MnMgF4 [#13]; r²SCAN+U; computed VBM–CBM gap: 4.0 eV
PbSe4 [#1]; HSE06; computed E_g (direct): 1.39 eV; computed energy gap including spin-orbit interaction: 0.90 eV
InMg3N [#221]; r²SCAN; magnetic moment per atom: 0.0 μB/atom
Ti8N7 [Fm-3m]; a calculation of the electrons' pair interaction (RPA screening on LDA's bands); Fermi-surface-averaged screened Coulomb interaction μ: 0.44
Ni4Na3K3O8 [#8], temperature: 300; Boltzmann equation in PET-OMat, on a structure that the potential relaxed and DFT didn't; wave-like tunneling fraction of κ_L at 300 K from the Boltzmann transport equation with a machine learning potential: 41.58 %; four-phonon scattering rate normalized to the total rate for heat-carrying phonons at 300 K (BTE with MLP force constants): 16.7 %; phonon mean free path at 50% cumulative lattice thermal conductivity at 300 K (BTE, machine-learning potential): 1.4 nm; lattice thermal conductivity along the a axis at 300 K from the Boltzmann transport equation with a machine learning interatomic potential: 0.46 W/m-K; κ_ph,b (300 K, MLIP + BTE): 1.00 W/m-K; phonon thermal conductivity along the c axis at 300 K from the BTE with an ML potential: 2.11 W/m-K
ScTeI (001) surface [#59]; r²SCAN+D4; γ_surf: 0.1 J/m^2
Sr2OBr2 (211) surface [#72]; r²SCAN; γ_surf: 0.4 J/m^2
Ga3AlN4 [Pmn21]; HSE06; E_f: -0.8 eV/atom
ReZnO3 [#155]; r²SCAN; D_calc: 9.29 g/cc; formation energy ΔE_cp relative to the most competing phases: 164 meV atom⁻¹; crystal binding energy relative to isolated atoms: 4.98 eV/atom
CuCsTeSe3 [#198]; r²SCAN; cell volume per atom: 37 Å^3/atom
barium germanate (BaGeO3) [#19]; DD-r²SCANH with spin-orbit coupling; computed VBM–CBM gap: 7.2 eV
TiMg3O4 [#221]; r²SCAN, for the best-conducting or the mean polarisation; photon energy for an interband contribution of 1 to the imaginary permittivity (light polarized along the best-conducting direction or polarization-averaged): 6.55 eV; lowest plasmon energy for the most conductive or the average polarisation: 2.25 eV